[PBEsol] Mo4HgPb [C2/m, monoclinic], under 6 GPa: mean atomic volume = 16.7 Å³/atom